First-principles data

formula; system; functional; remark; overall reaction energy per atom removed [eV]
F-terminated m-HfO₂(-111) (18.3 F nm⁻²); "reaction Hf* + 4 F* + SiH4(g) → Hf vacancy + HfHF3(g) + SiH3F(g) at a top Hf atom (originally bonded to 6 F; already out on the surface, 6.3 Å from its lattice site), for a reconstructed variant of the surface, lateral cell area 1.31 nm²"; HSE06-D3(BJ)//r2SCAN+rVV10; "r2SCAN+rVV10 missed its lab check on which materials etch; the surface has many rebuilt forms, and lower ones may exist; the surface is metastable, as it has a lower form"; 3.42